DFT results

| crystal | symmetry | case | functional | result |
|---|---|---|---|---|
| Ca5Ge3O11 | P-1, #2 | (001)-oriented surface, outermost layer a half layer of Ca, subsurface O, from the bulk band edges | HSE06 hybrid DFT | electron affinity -0.43 eV |
| SrMoO4 | P21/c | interstitial H, in the growth that favours it most | r²SCAN with HSE06 band edges | formation energy with Fermi level at valence band top (charge +1) -2.51 eV; formation energy with Fermi level at valence band top (charge 0) 1.79 eV; formation energy with Fermi level at valence band top (charge -1) 6.37 eV |
| ScO2 | C2/m, #12 | chlorine on the oxygen site, Wyckoff site 4i, x = 0.4, y = 0, z = 0.55 | r²SCAN with HSE06 band edges | emission width at 300 K (hole capture at charge 0) 0.75 eV |
| GaAl3P4 | P-43m | P on Al's site | HSE06 hybrid DFT | zero phonon line (hole capture at charge +1) 1.36 eV; relaxation energy (hole capture at charge +1) 0.27 eV; mean phonon energy (hole capture at charge +1) 41 meV; lower bound on the Huang Rhys factor (hole capture at charge +1) 6.7; classical barrier to nonradiative capture (hole capture at charge +1) 1.06 eV; emission peak if radiative (hole capture at charge +1) 1.08 eV |
| EuPt4In | F-43m, #216 | (111)-oriented surface, outermost layer 3 Pt, subsurface In | r2SCAN meta-GGA | work function 4.77 eV |
| CsLiHgTe2 | I-4m2, #119 | lithium antisite on the mercury site | HSE06 hybrid DFT | transition level above valence band (+1/-1) 0.15 eV; transition level below conduction band (+1/-1) 1.35 eV |
| SrCuScSe2S | Cmcm, #63 | hydrogen interstitial, at the chemical potential limit most favorable to the defect | r²SCAN with HSE06 band edges | formation energy with Fermi level in mid gap 2.06 eV |
| ordered Hg0.5Zn0.5S | P-4m2, #115 | zinc antisite on the mercury site, at the chemical potential limit most favorable to the defect | r²SCAN with HSE06 band edges | formation energy with Fermi level at valence band top (charge +2) 0.45 eV; formation energy with Fermi level at valence band top (charge 0) -0.05 eV |